1. amorphous InGaZnO₄ with a low mass density of 4.75 g cm⁻³, H atom (neighbours In at 1.80 Å (which has 4 O); nearest O at 2.86 and 2.87 Å) at an O vacancy holding one H (charge +1; as H on metal; the missing O was bonded to 1 In and 2 Ga; nearest metals In at 2.0 Å, Ga at 2.7 Å, Ga at 2.9 Å, Zn at 3.2 Å and Zn at 3.3 Å): r2SCAN (remark: such values missed their lab check, which had only other elements; a learned potential made the glass; includes a lasting rearrangement of the glass) quadrupolar coupling C_Q(²H) 0.049 MHz, asymmetry parameter η of the electric field gradient tensor 0.03